Calculated properties

## a Si dangling bond (backed by three C) near the interface of nitrided SiO2 on the polar faces of 4H-SiC, 0.7 Å into the 4H-SiC from interface 1, the Si face, (0001), of 4H-SiC against nitrided SiO2, total charge 0, reaction: Si• + HF → Si-F + H
RPBE results
remark: one path at one site in one model; the reactants have a lower arrangement; not checked against measurements
forward barrier: 0.84 eV

## near-interface dangling-bond defect on a Si atom bonded to three O atoms, in SiO₂ on (001) silicon (model 3), 3.6 Å into the amorphous SiO2 from interface 2, total charge 0, reaction: Si• + HF → Si-F + H
r2SCAN+rVV10 results
remark: one path at one site in one model; the released atom ends up bonded, not free; not checked against measurements
forward barrier: 1.01 eV

## a regular O atom near the interface of amorphous SiO2 on amorphous InGaZnO4, 2.2 Å into the amorphous InGaZnO4 from interface 1, total charge +1, reaction: O-H → H on another O, sought towards the channel's middle
r2SCAN results
remark: one path at one site in one model; not checked against measurements
forward barrier: 0.41 eV

## near-interface Si dangling bond with three O back-bonds at SiO₂/Si-strained Si₀.₇₅Ge₀.₂₅(110), 4.3 Å into the amorphous SiO2 from interface 2, total charge 0, reaction: Si• + HF → Si-F + H
r2SCAN+rVV10 results
remark: one path at one site in one model; not checked against measurements
forward barrier: 0.73 eV
reverse barrier: 1.69 eV
reaction energy (final less initial state): -0.96 eV